Computed values

We ran rev-vdW-DF2 on Pb2TlF5 [I4/mmm] and found that its elastic constant C33 is 32.40 GPa, its elastic constant C44 is 6.39 GPa and its Poisson's ratio (Hill average) is 0.305.
We ran PBEsol on CuSc2Hf [P4/mmm] and found that its elastic constant C33 is 118.4 GPa, its elastic constant C44 is 57.71 GPa, its Poisson's ratio (Hill average) is 0.284, its longitudinal speed of sound in a polycrystal is 4.522 km/s, its transverse speed of sound in a polycrystal is 2.484 km/s and its elastic Debye temperature is 307.1 K.